CoNiSi4 [P4/mmm], (101) slab, 9.2 Å thick film by PBEsol → E_surf 1.5 J/m^2
W2MoS5Se, S-site Bi (BiS) (site 4 of 5) in a sheet, substituted fraction x = 1/15 by WC → total spin magnetic moment of the cell 0.967 Bohr magnetons, max. atomic spin moment ms 0.218 Bohr magnetons
Y2O3 [R-3c], neutral Li interstitial, 30-atom cell by r2SCAN+D3(BJ) → total spin magnetic moment of the cell 1 Bohr magnetons, max. atomic spin moment ms 0.078 Bohr magnetons
PtSeTe [P3m1], Te-site Sb (SbTe), substituted fraction x = 1/9 by PET-MAD-S 1.6 (machine-learned potential) (remark: doubtful: it includes the strain energy of another functional's geometry) → energy of substitution -0.2 eV
La3ZnO4 [P-43m] by PBE (remark: doubtful: the cell and its end members may not have kept one structure) → mixing energy relative to ZnO and LaO in the F-43m structure -91.15 meV/atom
La2Co2O3Se2 [I4/mmm] by PBEsol (remark: not the ground state) → magnetic moment 0.6 μB per atom
MgCdZnO3 [P3m1], O-site N (NO) (next to 3 Cd and 3 Zn), substituted fraction x = 1/12 by PBEsol (remark: doubtful: the moment doesn't fit the electron count, so bands are partly filled on this k-mesh) → total spin magnetic moment of the cell 0.887 Bohr magnetons, max. atomic spin moment ms 0.311 Bohr magnetons
Au3In2Bi [C2/m], (010) surface, 10.8 Å film by PBEsol+D3(BJ) (remark: doubtful: it includes the strain energy of another functional's geometry) → E_surf 0.8 J/m^2
SrCl2, (010)-oriented film, around 13 Å in thickness by LAK → ionisation energy 8.0 eV
ordered In0.2Ga0.8P0.2Sb0.8 [Cm], (010) slab, 6.4 Å thick film by PBEsol → E_surf 0.6 J/m^2
Li3Ga2AlO6 [C2/m], (010) slab, 4.3 Å thick film by PBEsol → ionisation energy 5.4 eV
InGa3P3Sb [P1] by PBEsol+D3(BJ) → reciprocal of the direction-averaged inverse hole effective mass 0.116 mₑ
ScCu2N2I [P-6m2], (11-20) slab, 9.7 Å thick film by r2SCAN → electron work function 4.6 eV
Mg3CuO4 [Pm-3m], neutral Cu vacancy, 32-atom cell, from the pure elements by r2SCAN → formation energy 0.7 eV
CaCN2 [R-3m], (11-20) slab, 5.6 Å thick film by HSE06@PBE → EA 1.4 eV
K2Mg5Sn3 [I4/mmm] by r2SCAN → mean density of states in a window of roughly ±0.4 eV centred on EF 0.209 states/eV per atom
Te3Se5 [Pm-3m] by SevenNet-l3i5 (machine-learned potential) → mean atomic volume 26 Å³/atom
La2ScInO6 [P2_1/c], (010) slab, 11.7 Å thick film by r2SCAN+rVV10 → ionisation energy 5.9 eV
Zr2BC [R-3m], (10-10) slab, 4.8 Å thick film by WC → computed bandgap 0.0 eV
Ni2In3 [P-3m1], (0001) surface, 10.6 Å film by PBEsol → E_surf 1.2 J/m^2
SiC [P-6m2], (11-20) slab, 7.7 Å thick film by MEAM (force field) → E_surf 3.3 J/m^2 [experiment: SiC (phase not stated): mean surface energy 2.8 J/m² (ceramic)]
ordered Hf0.5Ti0.5MoSi2 [C2/m], neutral interstitial B (B(i)), supercell size: 32 atoms, reference: pure elements by PBEsol → formation energy 0.4 eV
C40 TaSi2 [P6222] by r2SCAN+rVV10 → mean density of states in a window of roughly ±0.4 eV centred on EF 0.292 states/eV per atom
CdPb3O4 [P4mm] by r2SCAN+rVV10 → reciprocal of the direction-averaged inverse hole effective mass 0.881 mₑ
VFeCo2N [Pmmm] by optB88-vdW → magnetic moment 0.6 μB per atom
InSe [R3m], isolated sheet, 3-layer slab by HSE06+D3(BJ) → ionisation energy 5.9 eV
TaAs [I4_1md] by PBEsol → heat of formation -0.6 eV atom⁻¹
TaWN2 [Pmm2] by r2SCAN → a 2.882 Å, cell parameter along the b axis 2.906 Å, c-axis length 5.026 Å
ordered PtSi0.5Ge0.5 [Pmc2_1] by PBEsol → heat of formation -0.6 eV atom⁻¹
rock-salt CaTe [Fm-3m], (110) slab, 20.0 Å thick film by HSE06 → ionisation energy 4.8 eV
Sc2InN3 [P-3m1], N-site Si (SiN) (next to 3 In and 3 Sc), substituted fraction x = 1/12 by PBE → a 3.306 Å, c-axis length 8.139 Å, mean distance between the dopant and its 6 nearest neighbours 2.502 Å, per-atom volume change ΔV/V0 6.674 %
Ti4CN3 [P4/mmm], neutral C vacancy, 32-atom cell, from the pure elements by MACE-MPA-0 (machine-learned potential) → formation energy 1.1 eV